First-principles data

[DFT-HSE06] ordered AlSb₀.₇₅As₀.₂₅ (P4̄3m), substitutional C on the Sb site, an ordered alloy, with the pure elements as reservoirs (remark: not checked against measurements): formation energy ΔE_f with the Fermi level at the center of the bandgap = 1.74 eV, energetically most favorable charge state, Fermi level halfway between VBM and CBM = -1 e, formation energy at the VBM for charge state -1 = 2.46 eV
[r2SCAN+rVV10] Pt(111) clean surface, reaction AlMe2(OiPr) → AlMe(OiPr)* + Me* (dissociative adsorption), 1.07 nm² cell (remark: this method missed its lab check on barriers; a higher saddle may lie on the way; a lower path may exist; its electronic state is in doubt; the saddle covers only a later part of the step): forward barrier from an intermediate state = 0.06 eV, E_TS relative to separated reactants = -2.84 eV
[DFT-r2SCAN] Ti atom dissolved interstitially in amorphous Al₃O₃N, charge +3, mean over cells' lowest sites (remark: this method missed its lab check; a learned potential made the glass): first-neighbour distance of the Ti atom = 1.82 Å
[HISS] InGaZnO₄ (P2/m), complex formed by a Ga-site vacancy and substitutional Al on the Ga site, with its cations ordered, net spin 0 μB at charge -1 and 1 μB at charge -2, in a metastable form at charge -1 (remark: one charge is never the lowest (negative U); a lower electronic state was found; one vibration describes it poorly; such barriers missed their lab check, and real ones can be far lower): classical thermal barrier for electron capture from the 1D configuration-coordinate model, starting charge state -1 = 0.62 eV, classical barrier to hole trapping by the defect in charge state -2, from configuration-coordinate curves = 0.44 eV